Simulation summary

| formula | symmetry | case | theory | remark | ⁶⁹Ga A-tensor eigenvalue of least magnitude [MHz] | gallium-69 hyperfine parameter along the principal axis of second-strongest coupling [MHz] | largest-magnitude principal value of the ⁶⁹Ga hyperfine tensor [MHz] |
|---|---|---|---|---|---|---|---|
| GaN (gallium(III) nitride) | - | manganese–phosphorus complex (Mn_{Ga}–P_{N}), charge +2, spin 1, about C3v symmetry, nucleus: Ga with 3 N at 1.92 Å and 1 P at 2.27 Å, 3.7 Å from the atom with the most spin, mean of 3 alike | HSE06 | the isotropic part lacks core polarization | 10.5 | 10.5 | 15.1 |
| monoclinic gallium(III) oxide | - | substitutional iridium on the gallium site (Ir_{Ga}), charge +1, spin 1/2, on the Ga site with 6 O at a mean 2.00 Å, about Cs symmetry, nucleus: Ga with 6 O at 1.91 to 2.14 Å, 3.13 Å from the atom with the most spin, mean of 2 alike | HSE06 | the isotropic part lacks core polarization | 20.2 | 20.4 | 24.0 |
| zinc-blende GaP | F-43m | Mg on Ga's site next to a vacancy of P, charge -1, spin 1/2, about Cs symmetry, nucleus: Ga with 3 P at 2.38 to 2.41 Å, with the most spin | HSE06 | the isotropic part lacks core polarization | 1760 | 1765 | 1981 |